First-principles data

| formula | symmetry | system | theory | remark | result |
|---|---|---|---|---|---|
| La2PAs | P4/mmm, no. 123 | - | PBEsol | - | wavenumber of the lowest-lying optical phonon at the Brillouin zone centre (negative if imaginary) 83.71 cm-1 |
| AgLi2PSe4 | I-42m, no. 121 | - | r2SCAN | - | orientationally averaged effective hole mass (harmonic average) 0.958 m_0; median energy of optical excitations 5.285 eV; excess enthalpy over a mechanical mixture of I-42m Li3PSe4 and I-42m Ag3PSe4 -9.792 meV per atom |
| TaSi2 | P3_212, no. 153 | ruthenium-on-silicon substitution (Ru(Si)), 1 in 18 | HSE06 | - | D(E) averaged from about 0.4 eV below to about 0.4 eV above EF 0.295 states/eV per atom |
| Ga2Zn4Ca3Sr3 | P3m1, no. 156 | - | PBEsol | - | average volume per atom 25.8 Å^3/atom |
| In4Se3S | Imm2, no. 44 | neutral antisite sulfur on the selenium sublattice (S(Se)) (site 1 of 3), 32-atom cell | rVV10 | - | calculated occupied-unoccupied gap 0.016 eV |
| Nb2TiPtS8 | P3m1, no. 156 | zirconium-on-niobium substitution (Zr(Nb)) (site 2 of 2), 1 in 8 | rVV10 | - | ΔE_sub -1.44 eV |
| ReMoS2Te2 | Imm2, no. 44 | - | r2SCAN | - | D(E) averaged from about 0.4 eV below to about 0.4 eV above EF 0.408 states/eV per atom |
| Mg2GeSi2O8 | C2/m, no. 12 | - | rigid-ion Morse (force field) | - | incompressibility 137 GPa |
| mitrofanovite Pt3Te4 | R-3m, no. 166 | iridium-on-platinum substitution (Ir(Pt)) (next to 3 Pt and 3 Te), 16.7% Ir | r2SCAN | - | lattice parameter a 4.001 Å; lattice parameter c 37.11 Å; mean dopant–neighbour distance over the 6 closest atoms 2.668 Å; relative change in mean atomic volume 0.167 % |
| InPdRhY | F-43m, no. 216 | neutral palladium vacancy defect (v(Pd)), 32-atom cell | r2SCAN | - | mean outward relaxation of the nearest neighbours around the defect -0.062 Å; maximum displacement of a host atom from its unrelaxed position 0.141 Å |
| Pd3NbMg2 | P4/mmm, no. 123 | - | r2SCAN | - | lattice parameter a 2.943 Å; lattice parameter c 10.90 Å; density ρ 8.101 g cm⁻³; average nearest-neighbour interatomic distance 2.746 Å; smallest interatomic separation 2.725 Å |
| (010) GaAuSe2 surface | Pna2_1, no. 33 | 8.5 Å film | r2SCAN | - | surface energy per unit area 0.16 J/m² |
| AlInO3 | Pnma, no. 62 | - | MACE-MPA-0+D3(BJ) (machine-learned potential) | - | average volume per atom 9.9 Å^3/atom |
| hexagonal MoTe2 | - | lanthanum-on-molybdenum substitution (La(Mo)), 1 in 8 | r2SCAN+rVV10 | - | ΔE_sub 0.21 eV |
| Ga2Hf5C3 | C2/m, no. 12 | phosphorus-on-carbon substitution (P(C)) (site 2 of 2), 1 in 9 | HSE06 | - | D(E) averaged from about 0.4 eV below to about 0.4 eV above EF 0.224 states/eV per atom |
| LaPtBN | P4/nmm | (100) surface, 3.8 Å film | r2SCAN | - | electron work function 2.81 eV |
| Ni4Pt5Co4 | P-1, no. 2 | - | r2SCAN | - | D(E) averaged from about 0.4 eV below to about 0.4 eV above EF 0.856 states/eV per atom; spin polarization near EF -61.66 %; highest spin moment of any atom 2.091 μB |
| Co3Cu2 | Cm | neutral N interstitial, 30-atom cell | BEEF-vdW | - | D(E) averaged from about 0.4 eV below to about 0.4 eV above EF 1.035 states/eV per atom; spin polarization near EF -64.02 %; highest spin moment of any atom 1.697 μB |
| BiGdSO2 | Cm, no. 8 | - | PBEsol | - | formation energy -1.87 eV atom⁻¹ |
| (111) ReRb2Br6 surface | Fm-3m, no. 225 | 12.1 Å film | HISS | not the ground state | CBM depth below vacuum 3.48 eV |
| LiH2N | C2/c, no. 15 | ultrathin sheet, 2 layers | HISS | - | calculated minimum direct band gap 4.779 eV; orientationally averaged effective hole mass (harmonic average) 1.039 m_0 |
| Ga3As2Sb | P31m | (10-10) surface, 18.5 Å film | HISS | - | ionisation energy 5.22 eV |
| Cu2AgLi3P2S8 | C2, no. 5 | - | HSE06 | - | density ρ 3.099 g cm⁻³; average nearest-neighbour interatomic distance 2.189 Å; lattice parameter a 7.773 Å; lattice constant b 10.04 Å; lattice parameter c 7.887 Å; cell angle beta (conventional cell) 90.21 ° |
| NbTiCAs | P-3m1, no. 164 | neutral antisite niobium on the arsenic sublattice (Nb(As)), 32-atom cell | r2SCAN+rVV10 | - | D(E) averaged from about 0.4 eV below to about 0.4 eV above EF 0.354 states/eV per atom |
| GaAlIn6As2Sb6 | Cm, no. 8 | - | PBEsol | - | density ρ 5.474 g cm⁻³; average nearest-neighbour interatomic distance 2.691 Å; lattice parameter a 29.33 Å; lattice constant b 4.474 Å; lattice parameter c 7.732 Å; cell angle beta (conventional cell) 94.96 ° |
| Nb5Si3 | Fmmm, no. 69 | yttrium-on-niobium substitution (Y(Nb)) (site 3 of 3), 1 in 20 | MS-PBEl | - | D(E) averaged from about 0.4 eV below to about 0.4 eV above EF 0.380 states/eV per atom |
| beta-Si3N4 | P63/m | Pd substituting for Si, 1 in 18 | LDA | - | total magnetization of the cell 2 μB; highest spin moment of any atom 0.580 μB |
| Ge5Si2C | Cmm2, no. 35 | - | PET-MAD-S 1.6 (machine-learned potential) | - | average volume per atom 18.8 Å^3/atom |
| (110) PdCsBr3 surface | C2/c, no. 15 | 6.3 Å film | PBEsol | - | calculated band gap 1.12 eV |
| Zr4GeP2 | P2_1/m, no. 11 | neutral phosphorus vacancy defect (v(P)), 28-atom cell, from the pure elements | HSE06 | doubtful: it includes the strain energy of another functional's geometry | defect formation enthalpy ΔHf 3.97 eV |
| GaMn3Hf2 | R-3m, no. 166 | neutral antisite gallium on the hafnium sublattice (Ga(Hf)), 24-atom cell, from the pure elements | LDA | doubtful: it includes the strain energy of another functional's geometry | defect formation enthalpy ΔHf 1.00 eV |
| (001) CrZr2N3 surface | Immm, no. 71 | 9.3 Å film | optPBE-vdW | - | calculated band gap 0.00 eV |